Calculated properties

Q: What does r2SCAN give for Au2In3Ga in P-4m2?
A: The total DOS at the Fermi energy calculated with SOC is 0.31 per eV per atom.

Task: estimate the r2SCAN result for Pt4AuP in C2/c.
Answer: total DOS at the Fermi energy calculated with SOC 0.44 per eV per atom

Task: estimate the r2SCAN result for CsNa3Hg in P21/m.
Answer: total DOS at the Fermi energy calculated with SOC 0.44 per eV per atom

Task: estimate the r2SCAN result for orthorhombic intermetallic La$_{3}$Pt$_{2}$Ga$_{3}$ in Cmcm.
Answer: total DOS at the Fermi energy calculated with SOC 0.70 per eV per atom

Q: What does r2SCAN give for Sc6Fe2Te in Immm?
A: The total DOS at the Fermi energy calculated with SOC is 0.81 per eV per atom.

Q: What does r2SCAN give for tetragonal intermetallic Hf$_{4}$CuAg in P4/mmm?
A: The total DOS at the Fermi energy calculated with SOC is 0.47 per eV per atom.

Task: estimate the r2SCAN result for tetragonal intermetallic Sr$_{2}$Pt$_{4}$ZnGa$_{3}$ in P$\bar{4}$m2.
Answer: total DOS at the Fermi energy calculated with SOC 0.49 per eV per atom

Q: What does r2SCAN give for tetragonal intermetallic Nb$_{5}$W$_{4}$ in I4/mmm?
A: The total DOS at the Fermi energy calculated with SOC is 0.67 per eV per atom and the cohesion energy calculated with SO coupling is 6.94 eV atom⁻¹.

Task: estimate the r2SCAN result for tetragonal CeTaN$_{2}$S in P4mm.
Answer: total DOS at the Fermi energy calculated with SOC 0.41 per eV per atom

Task: estimate the r²SCAN+rVV10 result for monoclinic calcium protactinium plutonium arsenide (Ca$_{2}$PaPuAs$_{4}$) in P2/m.
Answer: total DOS at the Fermi energy calculated with SOC 0.10 per eV per atom

Q: What does r2SCAN give for Y3Sc3ReTe2 in P-62m?
A: The total DOS at the Fermi energy calculated with SOC is 0.68 per eV per atom.

Q: What does r2SCAN give for orthorhombic europium rhenium oxide (Eu$_{2}$Re$_{2}$O$_{7}$) in Ima2?
A: The total DOS at the Fermi energy calculated with SOC is 0.79 per eV per atom.

Q: What does r2SCAN give for hexagonal intermetallic Eu$_{2}$Pt$_{7}$ in P6$_{3}$/mmc?
A: The total DOS at the Fermi energy calculated with SOC is 1.37 per eV per atom.

Q: What does r2SCAN give for orthorhombic uranium vanadium nitride (UVN$_{2}$) in Pnma?
A: The total DOS at the Fermi energy calculated with SOC is 0.40 per eV per atom.

Q: What does r2SCAN give for tetragonal intermetallic Au$_{2}$Zn in I4/mmm?
A: The total DOS at the Fermi energy calculated with SOC is 0.25 per eV per atom.

Q: What does r2SCAN give for cubic intermetallic In$_{7}$Bi in Fm$\bar{3}$m?
A: The total DOS at the Fermi energy calculated with SOC is 0.45 per eV per atom.